Compound  Space group  Case  Theory  Remark  Result
Nb4Mo3Pt  Pmmm  +1.5% biaxial strain in the (001) plane  r2SCAN  -  lowest optical phonon at the zone centre (negative if imaginary) 79.49 cm⁻¹
SeO2  Pmc21  -  rVV10  -  lowest optical phonon at the zone centre (negative if imaginary) 28.65 cm⁻¹
AlSiS3  P-31m  -  LDA  -  lowest optical phonon at the zone centre (negative if imaginary) 141.4 cm⁻¹
F6NaRu  R-3, No. 148  +0.5% biaxial strain in the (0001) plane  HSE06  doubtful: it relaxed to a cell whose proportions differ from the given one's by over 8%  lowest optical phonon at the zone centre (negative if imaginary) 23.29 cm⁻¹
Al3As5B2  Imm2, No. 44  +1.5% biaxial strain in the (100) plane  r2SCAN  -  lowest optical phonon at the zone centre (negative if imaginary) 83.79 cm⁻¹
GaGe3Hf2  R-3m, No. 166  -  PBEsol  -  lowest optical phonon at the zone centre (negative if imaginary) -102.3 cm⁻¹
As4B2Ga3N  R3m, No. 160  -  PET-MAD-S 1.6 (machine-learned potential)  -  lowest optical phonon at the zone centre (negative if imaginary) 58.31 cm⁻¹
K3RbF4  Cmmm  -  r2SCAN  -  lowest optical phonon at the zone centre (negative if imaginary) 72.27 cm⁻¹; mean electronic relative permittivity 1.965; long-wavelength refractive index (mean over directions) 1.402
AgCu  P4/nmm  -  r2SCAN  -  lowest optical phonon at the zone centre (negative if imaginary) 87.85 cm⁻¹
Cs2F6PRb  Fm-3m, No. 225  on the lattice of Cs2RbAsF6  PBEsol  -  lowest optical phonon at the zone centre (negative if imaginary) -165.7 cm⁻¹; mean electronic relative permittivity 2.530; long-wavelength refractive index (mean over directions) 1.591; birefringence (extraordinary less ordinary index) 0.000
Ti3MoSi2  Cmmm  -  HSE06  -  lowest optical phonon at the zone centre (negative if imaginary) 181.0 cm⁻¹
BaSr2Y  P4/mmm, No. 123  -  HSE03  -  lowest optical phonon at the zone centre (negative if imaginary) 49.90 cm⁻¹
La2O6Sr3  I4/mmm, No. 139  -  PBEsol  -  lowest optical phonon at the zone centre (negative if imaginary) -144.9 cm⁻¹; mean electronic relative permittivity 4.167; long-wavelength refractive index (mean over directions) 2.041; birefringence (extraordinary less ordinary index) 0.008
CaCu4P2  R-3m  +0.5% biaxial strain in the (0001) plane  r2SCAN  -  lowest optical phonon at the zone centre (negative if imaginary) 72.08 cm⁻¹
Al5AsP2Sb2  R3m, No. 160  -2% biaxial strain in the (0001) plane  r2SCAN  -  lowest optical phonon at the zone centre (negative if imaginary) 43.62 cm⁻¹
AuIr2Zn3  Cmmm, No. 65  -  PET-OMAD-S (machine-learned potential)  -  lowest optical phonon at the zone centre (negative if imaginary) 65.67 cm⁻¹